Calculated properties

Task: estimate the PBEsol ΔSCF on r²SCAN+rVV10 geometries result for an Al atom (bonded to 3 C, and to O of the surface) of intact adsorbed AlEt3 on a-Al₂O₃ (7.2 OH/nm²) (coverage 0.90 per nm²) (remark: not checked against measurements; one small patch, and a learned potential made the glass; the surface is metastable, as it has a lower form).
Answer: Al 2p3/2 core-level shift (CLS) referenced to Al with 3 bonded C neighbors in the isolated AlEt3 molecule -2.11 eV